{"formula": "CoFeNiPt", "sg": "Pmm2", "xc": "MACE-MPA-0 (machine-learned potential)", "remark": "without LO-TO splitting", "top zone-centre optical mode [1/cm]": 211}